Simulation summary

Calculations on 2H-tantalum ditelluride with r2SCAN+rVV10 yield a surface energy weighted by Wulff facet area fractions of 0.35 J m-2, a largest {hkl} Wulff area fraction of 57 %, an equilibrium morphology flatness of 2.9, an elongation of the Wulff shape of 1, a sphericity (Wulff construction) of 0.76 and a ΔEf (5 nm particle) of -0.308 eV atom⁻¹.

With r2SCAN meta-GGA, we obtain for HfTi5Cr6C9 (Cm) a shear modulus of 141 GPa and a Young's modulus E of 338 GPa.

Calculations on CuSbS (Pnma) with r2SCAN meta-GGA yield a shear modulus of 27 GPa and a Young's modulus E of 70 GPa.

With r2SCAN meta-GGA, we obtain for CaCu3Ti2Ta2O12 (Pn-3) a B0 of 219 GPa.

Calculations on K2MgCl4 (310) (Fd-3m) with r2SCAN+rVV10 yield a surface energy per unit area of 0.3 J m-2.

Calculations on BiAsS3 (P21/c) with r2SCAN+D4 yield a mean atomic volume of 25 Å^3/atom.

With r2SCAN meta-GGA, we obtain for BeRh2S4 (Fd-3m) a D_calc of 5.03 g cm⁻³, a formation energy with respect to competing phases of 67 meV/atom and an atomisation energy per atom of 4.51 eV atom⁻¹.

With r2SCAN meta-GGA, we obtain for Hf2Tl2N (P-3m1) a D_calc of 13.58 g cm⁻³, a formation energy with respect to competing phases of 203 meV/atom, an atomisation energy per atom of 4.95 eV atom⁻¹ and a DOS at EF of 0.64 per eV per atom.